Simulation summary

We ran r²SCAN on the (010) CdHg₃ZnSe₅ surface [Imm2, orthorhombic] (t_film = 8.5 Å) and found that its calculated smallest direct gap is 1.073 eV.